Calculated properties

missing oxygen atom near the interface of o-Hf0.5Zr0.5O2(100) on a-Al2O3, distance from interface 2 into o-Hf0.5Zr0.5O2: 4.6 Å, site bonded to 1 hafnium and 2 zirconium atoms / HSE (remark: one site in one model; a metastable level; this method missed its lab check) / vertical level for charge -1 → 0 above the VBM of orthorhombic Hf0.5Zr0.5O2 4.35 eV / lattice relaxation energy following the vertical -1 → 0 transition 0.86 eV / configuration-coordinate difference ΔQ between the 0 and -1 charge states 2.5 amu^½ Å